DFT results

When the reaction O-H* + Hf(MeCp)2Me(OMe) → O-Hf(MeCp)2(OMe)* + CH4 (Hf(MeCp)2Me(OMe) = methoxo(methyl)bis(methylcyclopentadienyl)hafnium) on a-SiO2 with an OH site density of 4.1 sites/nm² (surface cell area 1.45 nm²) is calculated with r²SCAN+rVV10 (remark: not checked against measurements; one patch of a glass that a learned potential made; the gaseous product is hardly bound there; the reference surface relaxed to a lower form; the slab has a lower form), the ΔE, separated reactants → adsorbed products is -2.75 eV.
When a Ga atom (bonded to 4 O; 3.26 Å from the defect) at an O vacancy holding one H (charge +1; as H on metal; the missing O was bonded to 3 Ga; nearest metals Ga at 1.8 Å, Ga at 2.0 Å, Ga at 2.1 Å, Ga at 2.8 Å and Ga at 3.4 Å) in a-In–Ga–Zn–O with cation ratio In:Ga:Zn = 1:4:1 is calculated with r2SCAN meta-GGA (remark: such values missed their lab check; a learned potential made the glass), the quadrupole interaction constant C_Q of the ⁷¹Ga nucleus is -13.5 MHz and the EFG asymmetry parameter η is 0.24.
We ran rev-vdW-DF2//r²SCAN+rVV10 on the reaction Al(CH3)3(g) → Al(CH3)2* + CH3* (dissociative adsorption) at two neighbouring rebonded atoms at a step's foot (bare Si and bare Si) on otherwise hydrogen-covered silicon (001)-(2×1) surface with SB steps in the rebonded configuration (4.73 nm² supercell) (remark: not checked against measurements) and found that its E_ads of the unreacted molecule (negative = bound) is -1.02 eV and its energy of reaction, from isolated reactants to product is -2.77 eV.
We ran r2SCAN meta-GGA on copper (Cu) (space group No. 225) ((111) biaxial tension, equal in-plane strains, zero out-of-plane normal stress) and found that its relative volume change at 0.8% biaxial strain is 1.0 %, its relative volume change at 2% biaxial strain is 2.6 %, its relative volume change at 4% biaxial strain is 5.0 %, its relative volume change at 6% biaxial strain is 7.4 %, its relative volume change at 8% biaxial strain is 9.6 % and its relative volume change at 10% biaxial strain is 11.8 %.
When diffusion of the Ir vacancy along the Σ5 (310)[001] symmetric tilt grain boundary in CsCl-type IrAl is calculated with r2SCAN meta-GGA (remark: not checked against measurements), the migration barrier along [001] is 2.84 eV, the migration barrier along [1-30] is 3.71 eV, the minimum migration barrier over directions, relative to the bulk value is -1.93 eV and the migration barrier in the easiest direction minus the bulk's, plus the segregation energy is -1.32 eV.
When initially clean W(110) after adsorption of 7.1 H atoms per nm² (0.85 nm² supercell) is calculated with RPBE//r²SCAN+rVV10 (remark: r2SCAN+rVV10 missed its lab check on level shifts), the E_vac − EF is 4.48 eV and the shift in work function (ΔΦ) caused by the surface modification is -0.16 eV.
When the reaction Ru(dmbd)(CO)2* → Ru(dmbd)(CO)* + CO* on Ru/Si-terminated CsCl-type RuSi(110) (dmbd: 2,3-dimethylbutadiene) is calculated with harmonic transition-state theory on rev-vdW-DF2 (remark: this method missed its lab check on barriers), the log₁₀ of the forward rate constant kf (s⁻¹) at 200 °C is 11.2, the log₁₀ of the forward rate constant kf (s⁻¹) at 300 °C is 11.4, the log₁₀ of the forward rate constant kf (s⁻¹) at 400 °C is 11.6 and the lg(k_rev/s⁻¹) at 300 °C, site-normalised, unit coverages is 6.4.
When the reactant complex of the gas-phase oxidative addition Rh(MeCp) + HCl → RhH(MeCp)Cl (triplet) is calculated with PBE0-D3(BJ)//ωB97X-D3(BJ) (remark: not checked against measurements), the enthalpy minus the summed enthalpies of the isolated reactants, all at 298 K is -52.6 kJ mol⁻¹.
When wurtzite AlN alloyed with La at 8.33% of the cation sites ((0001)-oriented film at +2% biaxial strain, single Al44La4N48 special quasirandom structure) is calculated with r²SCAN+rVV10, the volume per cation site is 22.80 Å^3, the axial ratio c/a is 1.544, the mean wurtzite internal parameter u is 0.3888 and the in-plane film stress, averaged over the two in-plane directions (tensile > 0) is 7.5 GPa.
When one Al atom on free-standing monolayer 1H-WSe2 with a vacancy of one W and three of its Se neighbours (cut from the upper face) (where it lands from below) is calculated with r²SCAN+rVV10 (remark: this method missed its lab check), the height above the mid-plane of the sheet is -1.16 angstrom.
When Rh(111) under a methylated silica monolayer that faces it with 4 methyl groups per Si8O12 cell (a stand-in for low-k material) is calculated with r²SCAN+rVV10 (remark: not checked against measurements; an idealized interface; one of the cells came out magnetic), the thermodynamic work of adhesion is 0.262 J m⁻².
When the reaction CoCp(CO)2 → Co(CO)2* + C5H5* (CoCp(CO)2 = dicarbonyl(cyclopentadienyl)cobalt) on a-Al2O3 with an OH site density of 7.2 sites/nm² (1.11 nm² surface unit cell, gas-phase pressure of 10 Pa) is calculated with transition-state theory on rev-vdW-DF2//r²SCAN+rVV10 (remark: this method missed its lab check on sticking probabilities; a higher saddle may lie on the way; includes a surface proton's move; one patch of a glass that a learned potential made; other bonds change too; the product can fall back, so it assumes a further step that takes 1 s; the product is barely a minimum; the saddle covers only part of the step; the slab has a lower form; with estimated vibrations), the log10 of net reaction events per site per second at 150 °C, disregarding competing reactions is -31.9, the log10 of net reaction events per site per second at 250 °C, disregarding competing reactions is -28.6, the log10 of net reaction events per site per second at 350 °C, disregarding competing reactions is -26.3 and the log10 of net reaction events per site per second at 450 °C, disregarding competing reactions is -24.6.